Computed values

Calculations on the (212) surface of Pt2CuIn in P4/mmm with r²SCAN yield a work function of 4.7 eV.
Calculations on a (001)-oriented orthorhombic VSeS surface in Imma, orthorhombic with r²SCAN (remark: perhaps lowered by a distortion) yield a surface energy per unit area of 0.2 J m-2.
With r²SCAN, we obtain for AlTi36N40 in P4mm a formation energy of -1.8 eV/atom.
With r²SCAN, we obtain for interstitial H in Sc8Mg4Hf4As15Te in P4mm an E_b of one added H atom of -0.95 eV, a relaxation volume of one H interstitial of 3.8 Å³ and a ΔM_tot of the cell on adding one H atom of 0.00 μB.
With r²SCAN, we obtain for cubic Mg₃Mo₂Al₁₈ in Fd3̄m, cubic a mean formation energy of a set of vacancies of 0.68 eV.
Calculations on tetragonal Sr₂HfO₄ in P4₂/ncm, tetragonal with PBE0 yield a computed E_gap of 6.2 eV.
Calculations on orthorhombic Rb₄Nb₁₉O₄₉ in Immm, orthorhombic with r²SCAN yield a cell volume per atom of 15 Å³/atom.
With r2SCAN+rVV10, we obtain for defect pyrochlore Pb₄Ru₄O₁₃ a cell volume per atom of 13 Å³/atom.